α-quartz GeO<sub>2</sub>, fluorine–fluorine defect pair (F<sub>O</sub>–F<sub>O</sub>), charge +1, spin 1/2, about C1 symmetry, nucleus: O with 3 Ge at 1.82 to 2.08 Å, 2.08 Å from the atom with the most spin | r²SCAN on HSE06 geometries (remark: this charge is never the stable one) | ¹⁷O C<sub>Q</sub> 7.30 MHz | site spin magnetisation (Voronoi-cell integration) 0.090 electrons
monoclinic ZrO2 (space group P21/c), Ge on Zr's site next to Sr on Zr's site, charge -1, spin 1/2, about C1 symmetry, nucleus: Zr with 7 O at 2.07 to 2.21 Å, 2.16 Å from the atom with the most spin | DD-PBE0 on HSE06 geometries (remark: this charge is never the stable one; the isotropic part lacks core polarization) | ⁹¹Zr anisotropic hyperfine coupling constant b (A∥ = a + 2b) 0.29 MHz
gaseous NFCl, name: chlorofluoronitrogen | binary-encounter-Bethe (BEB) theory on G0W0 levels//ωB97X-D3(BJ) (remark: not checked against measurements) | total cross section for ionization by electron impact at 100 eV 5.89 Å² | total cross section for ionization by electron impact at 200 eV 5.01 Å² | total cross section for ionization by electron impact at 500 eV 3.10 Å² | total cross section for ionization by electron impact at 1000 eV 1.92 Å²
CH<sub>3</sub>Cl adspecies on the Al termination of Ni<sub>2</sub>Al<sub>3</sub>(10-11) | RPBE//rev-vdW-DF2 (remark: the same calculation in rev-vdW-DF2 missed its lab check) | ΔE<sub>ads</sub> (negative for stable adsorption) -0.03 eV | formation energy (gas-phase references: CH<sub>4</sub>, HCl, H<sub>2</sub>) 0.91 eV